Computed values

compound; space group; case; method; remark; result
gas-phase abstraction WH2Cp2 + CF3 → WHCp2 + CHF3; -; -; transition-state theory with Eckart tunneling on PBE0-D3(BJ)//ωB97X-D3(BJ); "not checked against measurements; overstated, as the saddle lies below the reactants; strong spin-orbit coupling is left out"; "log10 of the rate constant in cm³ molecule⁻¹ s⁻¹ (100 °C, high-pressure limit) -12.7; log10 of the rate constant in cm³ molecule⁻¹ s⁻¹ (200 °C, high-pressure limit) -13.1; log10 of the rate constant in cm³ molecule⁻¹ s⁻¹ (300 °C, high-pressure limit) -13.3; log10 of the rate constant in cm³ molecule⁻¹ s⁻¹ (400 °C, high-pressure limit) -13.5"
an O vacancy with added F near the interface of amorphous HfO2 on amorphous InGa3Zn2O8; -; 0.7 Å into the amorphous InGa3Zn2O8 from interface 2; DFT-r2SCAN; "one site in one model; a lower structure may be missing; not checked against measurements"; binding energy (positive if bound) relative to interstitial F 5.4 Å into the amorphous InGa3Zn2O8 (Fermi level at the VBM of amorphous InGa3Zn2O8) 1.78 eV
product complex of the gas-phase abstraction Ti(CH3)2Cp2 + O → Ti(CH2)(CH3)Cp2 + OH; -; triplet; PW6B95-D3(BJ)//ωB97X-D3(BJ); not checked against measurements; enthalpy at 298 K relative to the separated reactants -46.2 kJ/mol
amorphous Si46N32C26H28 (SiCN:H, [H] = 21 at.%); -; reaction Si-H + H2 → Si-H + H2 of one molecule with one Si-H bond, lowest found in a search over such bonds; PBE0-D3(BJ) on r2SCAN+rVV10 geometries; "the same calculation in r2SCAN+rVV10 missed its lab check on reaction energies; the glass is a bond-switching model; this glass's gap and easiest reactions may be those of defects; an exchange, so it measures only a rearrangement of the glass"; reaction energy (from the free gas and the empty glass, with the by-product removed to the gas, negative if favourable) 0.00 eV
reaction Ti(N(CH3)2)4* → Ti(N(CH3)2)3* + N(CH3)2* on Si/Ti-terminated C54-TiSi2(131) (axes a < b < c); -; -; r2SCAN+rVV10//rev-vdW-DF2; this method puts whole depositions too far uphill; reaction energy (each species adsorbed separately) -1.53 eV
P at the Σ9 symmetric tilt grain boundary with [1-10] tilt axis and (114) habit plane in fcc Cu; -; one solute atom per 1.08 nm²; DFT-r2SCAN; "only its sign was checked against measurements; the fracture surfaces are metastable"; "Rice-Wang change in the work of separation per solute atom (negative if embrittling) (solute left where the cleavage finds it) -0.60 eV; change in the work of separation per area (solute left where the cleavage finds it) -0.09 J/m²"
gaseous SeMe(NHMe); -; name: methyl(methylamido)selenium; binary-encounter-Bethe (BEB) theory on G0W0 levels//ωB97X-D3(BJ); not checked against measurements; "total electron-impact ionization cross section at 10 eV 0.462 Å²; total electron-impact ionization cross section at 12 eV 1.29 Å²; total electron-impact ionization cross section at 15 eV 2.76 Å²; total electron-impact ionization cross section at 20 eV 5.78 Å²; total electron-impact ionization cross section at 30 eV 9.94 Å²; total electron-impact ionization cross section at 50 eV 13.1 Å²"
Co(Me-amd)2/H2O thermal ALD of Co on Co(0001); -; doses: 10 Pa for 2 s then 100 Pa for 10 s, with 5 s purges, Me-amd: N,N'-dimethylacetamidinate; a mean-field microkinetic model on r2SCAN+rVV10//rev-vdW-DF2 (worse than guessing on published processes); "this model missed its lab check; the model has no sink for the precursor's carbon, so any that stays limits growth; the precursor may be bound too weakly, as this method favours another spin; saturation is unsure, as dense layers rebuild the surface; self-limited growth"; net Co growth per cycle (400 °C) 2.8 atoms/nm²
sapphire (alumina); -; pair made of yttrium replacing aluminum and an oxygen self-interstitial (Y_Al–O_i), charge +2, spin 1, about C1 symmetry, nucleus: O with 3 Al at 1.88 to 2.00 Å and 1 O at 2.16 Å, with the most spin; DFT-HSE06; -; "principal ¹⁷O hyperfine value (smallest in size) 28.7 MHz; principal ¹⁷O hyperfine value (middle in size) 28.8 MHz; principal ¹⁷O hyperfine value (largest in size) -135 MHz; core-polarization part of the isotropic ¹⁷O hyperfine coupling 46.2 MHz"
indium gallium oxide (amorphous, 1 In per 5 Ga); -; O atom (neighbours Ga at 1.86 Å (which has 4 O), Ga at 1.88 Å (5 O), Ga at 2.20 Å (5 O)), defect-free, quenched sample 8, 1 eV broadening, energy scale calibrated to ZnO's measured peak; r2SCAN with a full core hole; "such values missed their lab check; a learned potential made the glass"; "onset of the O K-edge absorption (where the cross-section reaches 0.25 Mb) 532.64 eV; centroid of the O K-edge absorption (over 528 to 548 eV) 538.65 eV; peak energy of the O K-edge absorption (1st of 3 peaks) 534.5 eV; peak energy of the O K-edge absorption (2nd of 3 peaks) 539.3 eV; peak energy of the O K-edge absorption (3rd of 3 peaks) 544.8 eV"
SiH3Cl on iPr-dad-precovered Co/Si-terminated CoSi(100) (0.6 iPr-dad/nm²); -; 1.56 nm² cell, iPr-dad: 1,4-diisopropyl-1,4-diazabutadiene; rev-vdW-DF2; "this method missed its lab check on clean surfaces; it may split as it lands"; adsorption energy (negative if bound) -1.74 eV
B(OH)2-OSi(OH)3 + OH⁻ reaction in water (B–O cleavage, borosilicate glass cluster model); -; 2 further explicit waters, etchant at 1 mol/L, associative path; LC-ωPBE-D3(BJ)/SMD//B3LYP-D4; this method missed its lab check; "Gibbs energy of the reactant complex relative to the separated reactants (25 °C) -35.2 kJ/mol; Gibbs energy of the first transition state relative to the separated reactants (B-O forms, 25 °C) 11.0 kJ/mol; Gibbs energy of the first intermediate relative to the separated reactants (adduct, 25 °C) 7.4 kJ/mol; Gibbs energy of the second intermediate relative to the separated reactants (adduct, 25 °C) -39.2 kJ/mol; Gibbs energy of the third transition state relative to the separated reactants (B-O breaks, 25 °C) 16.9 kJ/mol; Gibbs energy of the product complex relative to the separated reactants (25 °C) -29.1 kJ/mol"
amorphous hydrogenated silicon carbide (a-SiC:H) containing 42 at.% hydrogen (Si40C44H60 model); -; one CO molecule, at one cell's bottleneck, in a ring of 9 Si and 9 C atoms, centred 1.61 Å from the nearest atom of the undisturbed glass, closest contact C to H 1.85 Å; r2SCAN+rVV10; "not checked against measurements; the glass is a bond-switching model; for the intact gas, which may also react with the glass"; "barrier to permeation (highest point of the easiest path through the glass, relative to the free gas) 1.73 eV; barrier to diffusion (highest point of the easiest path through the glass, relative to the lowest site) 2.09 eV; zero-point correction to the barrier to permeation 0.05 eV"
zinc-blende SiGe; F-43m; Nb on Si's site, an ordered alloy, charge 0, spin 1/2, about D2d symmetry; DFT-HSE06; -; "net spin on all the Ge atoms 0.03 electrons; net spin on all the Nb atoms 0.91 electrons; net spin on all the Si atoms 0.06 electrons"
HBr on clean Nb(110); -; coverage 0.81 per nm², intact; r2SCAN+rVV10; at best metastable, as a reacted form is lower in r2SCAN+rVV10; "net Bader charge on the adsorbate -0.06 e; work function change on adsorption -0.47 eV"
monoclinic As2Se3; P21/c; interstitial Au, with the pure elements as reservoirs; r2SCAN+rVV10 with HSE06 band edges; "a lower state may be missing; not checked against measurements"; "formation energy with Fermi level in mid gap 0.84 eV; most stable charge with Fermi level in mid gap 1 e"